DFT results

Q: What does rev-vdW-DF2 give for an ordered monolayer of the carboxylic acid C13H23F3O2 (R-COOH → RCOO* + H*, R = 12,12,12-trifluorododecyl, H* on a surface anion) on bare (10-10) surface of AlN (remark: not checked against measurements; a small difference, which magnifies errors)?
A: The differential reaction energy per molecule from 2.59 to 3.24 molecules/nm² (negative = favorable) is -5.8 eV and the differential reaction energy per molecule from 3.24 to 4.32 molecules/nm² (negative = favorable) is -3.0 eV.

Task: estimate the optB88-vdW on rev-vdW-DF2 geometries result for an ordered monolayer of the phosphonic acid C11H23O3P (R-PO(OH)2 → RPO3H* + H*, R = undec-10-enyl, H* on a surface anion) on pristine (110) surface of rutile SnO2 (remark: not checked against measurements; sensitive to the slab's thickness; a small difference, which magnifies errors; at one density or more, a proton has passed between the heads, so the equation gives their average form; at one density or more, protons moved, so the layer isn't quite the equation's product).
Answer: differential reaction energy per molecule from 2.33 to 3.11 molecules/nm² (negative = favorable) -3.6 eV

Task: estimate the optB88-vdW on rev-vdW-DF2 geometries result for an ordered monolayer of the carboxylic acid C5H10O2 (R-COOH → RCOO* + H*, R = butyl, H* on a surface anion) on pristine (0001) surface of hexagonal La2O3 (remark: not checked against measurements; a small difference, which magnifies errors; at one density or more, includes a rearrangement of the surface).
Answer: differential reaction energy per molecule from 2.99 to 3.74 molecules/nm² (negative = favorable) -2.8 eV and differential reaction energy per molecule from 3.74 to 4.99 molecules/nm² (negative = favorable) -1.9 eV

Q: What does optB88-vdW on rev-vdW-DF2 geometries give for an ordered monolayer of the alkene C8H8 (Si-H* + R-CH=CH2 → Si-CH2CH2R*, R = phenyl) on (110)-oriented silicon passivated with one hydrogen atom on each topmost atom (remark: not checked against measurements; a small difference, which magnifies errors)?
A: The differential reaction energy per molecule from 3.19 to 4.79 molecules/nm² (negative = favorable) is -1.8 eV.

Q: What does rev-vdW-DF2 give for an ordered monolayer of the alcohol C8H18O (R-OH → RO* + ½ H2, R = octyl) on bare (110) surface of RuAl (remark: not checked against measurements; r2SCAN+rVV10's magnetism here may be an artefact; a small difference, which magnifies errors)?
A: The differential reaction energy per molecule from 3.19 to 3.99 molecules/nm² (negative = favorable) is -1.9 eV and the differential reaction energy per molecule from 3.99 to 5.32 molecules/nm² (negative = favorable) is -1.4 eV.

Task: estimate the BEEF-vdW on rev-vdW-DF2 geometries result for an ordered monolayer of the alcohol C4H10O (R-OH → RO* + ½ H2, R = butyl) on adsorbate-free Al(111) surface (remark: not checked against measurements; a thicker slab binds a little more weakly; a small difference, which magnifies errors).
Answer: differential reaction energy per molecule from 3.63 to 4.15 molecules/nm² (negative = favorable) -0.8 eV and differential reaction energy per molecule from 4.15 to 4.84 molecules/nm² (negative = favorable) -0.8 eV

Q: What does BEEF-vdW on rev-vdW-DF2 geometries give for an ordered monolayer of the carboxylic acid C13H23F3O2 (R-COOH → RCOO* + H*, R = 12,12,12-trifluorododecyl, H* on a surface anion) on clean TiO2 anatase (101) (remark: not checked against measurements; a small difference, which magnifies errors; at one density or more, protons moved, so the layer isn't quite the equation's product)?
A: The differential reaction energy per molecule from 3.45 to 3.88 molecules/nm² (negative = favorable) is -0.6 eV.

Task: estimate the r2SCAN+rVV10 on rev-vdW-DF2 geometries result for an ordered monolayer of the phosphonic acid C12H11O3P (R-PO(OH)2 → RPO3H* + ½ H2, R = biphenyl-4-yl) on bare Ta(110) (remark: not checked against measurements; a small difference, which magnifies errors; at one density or more, a proton has passed between the heads, so the equation gives their average form).
Answer: differential reaction energy per molecule from 4.35 to 5.21 molecules/nm² (negative = favorable) -1.6 eV